{"compound": "LiSi2P3", "space_group": "Cc, #9", "method": "r²SCAN", "calculated bandgap [eV]": 1.05}
{"compound": "Mg3SbN", "space_group": "Pm-3m", "method": "r²SCAN+rVV10", "formation energy from the elements [eV/atom]": -0.78}